Simulation summary

* AuCuSn3 (space group P-1): PBEsol cell volume per atom 21 Å^3/atom
* Au₄Cu₃ (space group I4/mmm, no. 139), neutral point defect Au_{Cu} (13-fold site), periodic cell with 35 atoms: r2SCAN+SOC electronic DOS in a window of about ±0.4 eV centered on the Fermi energy 0.289 states/eV per atom
* Zr₂Ta₃WC₆ (space group P3̄m1, no. 164), neutral point defect W_{Zr}, periodic cell with 36 atoms: BEEF-vdW (remark: doubtful: the cells may differ in a second way, such as a distortion that only some of them made, so their differences needn't come from the stated change) electronic DOS in a window of about ±0.4 eV centered on the Fermi energy 0.304 states/eV per atom
* SnSi₅ (space group Cmc2₁, no. 36), neutral point defect Snᵢ, supercell of 36 atoms, under tin-rich conditions: PET-OMat-S (machine-learned potential) formation enthalpy 0.9 eV
* Sc₃CP (space group Cmcm, no. 63): HSE03 electronic DOS in a window of about ±0.2 eV centered on the Fermi energy 0.602 states/eV per atom
* Pt5Au (space group P4/mmm), (110) surface, 9.9 Å film: HISS calculated band gap Eg 0.0 eV
* HfZrTi₄N₆ (space group P3m1, no. 156), neutral point defect Va_{Ti} (site 3 of 4), 48-atom cell, chemical potentials of the pure elements: PET-OMAD-S (machine-learned potential) formation enthalpy 3.6 eV
* (100)-oriented Ti₆O surface (space group Cmmm, no. 65), 8.8 Å thin film: BEEF-vdW electronic DOS in a window of about ±0.2 eV centered on the Fermi energy 1.358 states/eV per atom
* Hf3Zr3CN3 (space group P1), Ta substituting for Zr (next to 2 C and 4 N), 1 in 9: vdW-DF-cx (remark: doubtful: the cells may differ in a second way, such as a distortion that only some of them made, so their differences needn't come from the stated change) electronic DOS in a window of about ±0.4 eV centered on the Fermi energy 0.606 states/eV per atom
* GeSi₅ (space group Cc, no. 9): HSE06 calculated largest energy gap near the Fermi level 1.145 eV, calculated gap between the highest occupied and lowest unoccupied levels 1.145 eV
* AuSnSb₂ (space group I4̄2d, no. 122), point defect Si_{Sn}, 1-in-8 replacement: r²SCAN electronic DOS in a window of about ±0.4 eV centered on the Fermi energy 0.426 states/eV per atom
* (110)-oriented WRu₂Zn surface (space group Fm3̄m, no. 225), 6.4 Å thin film: r2SCAN+SOC surface formation energy 2.7 J/m2
* V₂O₃F₃ (space group P1, no. 1), point defect Nb_{V} (site 1 of 4), 1-in-12 replacement: r²SCAN a 5.173 angstrom, length of lattice vector b 5.270 angstrom, c-axis lattice parameter 8.939 angstrom, average of the 5 shortest interatomic distances from the doping site 1.930 angstrom, ΔV/V (per-atom volumes) 1.027 %
* MgCd₄Te₅ (space group R3m, no. 160), point defect S_{Te} (site 5 of 5), 1-in-20 replacement: HSE06 calculated largest energy gap near the Fermi level 1.601 eV, calculated gap between the highest occupied and lowest unoccupied levels 1.601 eV
* (010)-oriented Ir₂Sn₃ surface (space group C2/c, no. 15), 6.0 Å thin film: LDA (remark: doubtful: it includes the strain energy of another functional's geometry) surface formation energy 1.3 J/m2
* K₂LiAlP₂ (space group Ibam, no. 72): r2SCAN-L average electron effective mass 0.59 m_0